Compound  Symmetry  Case  Theory  Remark  Result
Pd  -  (001)-oriented slab, about 10 Å thick, with cobalt in place of the outermost palladium  PBE  -  density of states within about 0.2 eV of the Fermi level 1.204 states/eV per atom; spin polarisation near the Fermi level -70.77 %; largest spin moment on one atom 2.118 μB
Lu2Pd2In  P4/mbm  (100) surface, 3.8 Å film  LDA (VWN)  doubtful  density of states within about 0.2 eV of the Fermi level 0.810 states/eV per atom
delafossite PdCoO2 (11-20) surface  -  slab thickness = 5.6 Å  PBEsol  -  density of states within about 0.2 eV of the Fermi level 0.662 states/eV per atom; spin polarisation near the Fermi level -37.49 %; largest spin moment on one atom 1.388 μB
Fe3Co2Ni (100) surface  Cmmm, orthorhombic  slab thickness = 5.8 Å  PBE  -  density of states within about 0.2 eV of the Fermi level 0.954 states/eV per atom; spin polarisation near the Fermi level -65.04 %; largest spin moment on one atom 2.942 μB